DFT results

* fully strained (unrelaxed in-plane) epitaxial Ti layer on V(100), 2-layer film: r2SCAN+rVV10 (remark: the slab's magnetism may be an artefact) E<sub>vac</sub> − E<sub>F</sub> 4.07 eV, min. distance, first deposited layer to substrate vanadium atoms 2.74 angstrom, layer-resolved Hirshfeld spin moment per atom of the top layer, absolute value 0.95 μ_B, first moment of the top layer's d-projected DOS relative to E<sub>F</sub> 1.20 eV
* β-Si<sub>3</sub>N<sub>4</sub>, P-on-Si substitution neighboring a P-on-Si substitution, charge -1, spin 1/2, about C1 symmetry, nucleus: Si with 4 N at 1.72 to 1.74 Å, 2.59 Å from the atom with the most spin: DD-PBE0 on HSE06 geometries (remark: this charge is never the stable one) local spin population from Voronoi analysis 0.042 electrons
* α-AlF<sub>3</sub>(01-12) at its fivefold-coordinated site, ligand transfer F* + AlCl(CH3)2 → CH3* + AlFCl(CH3), which hands CH3 to a top Al atom (originally bonded to 5 F), 1.92 nm^2 surface supercell: r2SCAN+rVV10 (remark: not checked against measurements) energy of adsorption before the reaction step (negative if bound) -2.20 eV, ΔE (separated reactants → separated products) 0.89 eV, reaction energy from the separated reactants to the adsorbed products, before desorption -2.02 eV, E<sub>des</sub> of the gaseous product 2.91 eV
* the aqueous cleavage of the Ge-O bond of GeF3-OGe(OH)3 (a cluster model of GeO2) by H2O2 (keeping its O-O bond), 3 further explicit waters, etchant at 1 mol/L, associative path: r2SCAN-D4/SMD//B3LYP-D4 (remark: this method missed its lab check; the change with temperature is unreliable) decadic logarithm of the Eyring–Polanyi rate per bond in s⁻¹ at 80 °C with etchant at 1 mol dm⁻³ 7.1
* SnF4(001), reaction Sn* + 4 F* + 2 pyridine(g) → Sn vacancy + SnF4(py)2(g) (py = pyridine) at a top Sn atom (originally bonded to 6 F), 1.65 nm² cell: RPBE//r2SCAN+rVV10 (remark: not checked against measurements) overall reaction energy per removed atom -0.12 eV
* In-doped rutile TiO<sub>2</sub> with 2 In replacing Ti and 2 interstitial Li per 8 formula units, most stable configuration found, cell and ions fully relaxed, C2 symmetry, ideal rutile axes (a ≤ b): PBEsol on r2SCAN+rVV10 geometries (remark: not checked against measurements) mean Born effective charge Z*<sub>aa</sub> of Ti 5.19 e, mean Born effective charge Z*<sub>bb</sub> of Ti 5.45 e, average Born effective charge of Ti along the c axis 6.49 e, mean Born effective charge Z*<sub>aa</sub> of In 3.69 e, mean Born effective charge Z*<sub>bb</sub> of In 3.65 e, average Born effective charge of In along the c axis 3.89 e
* 12.5 cat% Al-doped t-HfO<sub>2</sub> (P42/nmc) with charge-compensating vacancies on 3.12% of the oxygen sites and dopants filling, one after another, neighboring cation layers normal to the polar-phase b axis, unstrained Hf<sub>28</sub>Al<sub>4</sub>O<sub>62</sub> supercell: r2SCAN+rVV10 (remark: not checked against measurements; the tetragonal cell is distorted, and is tetragonal only on average) Hill-averaged bulk modulus 220 GPa, Hill-averaged shear modulus 62 GPa
* underdense amorphous InGaZnO<sub>4</sub> of density 5.24 g/cm³, O atom (bonded to 2 In and 2 Zn; 3.92 Å from the defect) at interstitial H (charge +1; as a hydroxyl; nearest metals In at 2.4 Å, In at 2.6 Å, Ga at 2.9 Å, Ga at 3.0 Å and Zn at 3.2 Å): LAK on r2SCAN geometries (remark: such values missed their lab check; a learned potential made the glass) ¹⁷O QCC (C_Q) 1.40 MHz
* [Cu(CH<sub>2</sub>N<sub>5</sub>)<sub>2</sub>(H<sub>2</sub>O)<sub>3</sub>] (solvent: water), square pyramidal, doublet, ligand bound by 2 ring N; ligand, in any protonation state: 5-aminotetrazolate: B3LYP-D4/C-PCM with no outer waters harmonic frequency of the highest-energy normal mode 3837 cm^-1
* bare W(110), reaction Ta(NMe2)5 → Ta(NMe2)4* + NMe2* (Ta(NMe2)5 = pentakis(dimethylamido)tantalum) at a full inhibitor layer of (dimethylamino)trimethylsilane (bound by SiMe3(NMe2) → SiC5H14N* + ½ H2; 2.0 per nm²), 1.48 nm² cell, gas at 10 Pa: transition-state theory on rev-vdW-DF2//r2SCAN+rVV10 (remark: not checked against measurements; a product has no bond to the surface, and might desorb; the inhibitors move aside, over an unknown barrier; with estimated vibrations) log10(k<sub>rev</sub>/s⁻¹) at 250 °C -3.5
* SiF<sub>2</sub>I<sub>2</sub>/MoSi<sub>2</sub>(10-11) (hexagonal phase, Si termination): rev-vdW-DF2 (remark: this method missed its lab check) binding energy to the surface (negative if bound) -0.55 eV, formation energy relative to HF(g), SiH<sub>4</sub>(g), HI(g) and H<sub>2</sub>(g) -4.31 eV
* OH-covered monoclinic HfO<sub>2</sub>(-111) (2.3 terminal OH nm⁻², 2.3 bridging OH nm⁻²), band of the O-H stretch of hydrogen-bonded OH bonded to two Hf (one mode per cell) at the reacting site after the step O-H* + SiMe2(NMe2)2 → O-SiMe2(NMe2)* + HNMe2, supercell cross-section 1.3 nm²: rev-vdW-DF2 (remark: the product may have lower forms) average length of the stretching bonds 0.988 angstrom